Compound; Space group; System; Functional; Work function [eV]
Ta4W3(010); Cm, #8; 8.0 Å film; DFT-PBEsol; 4.10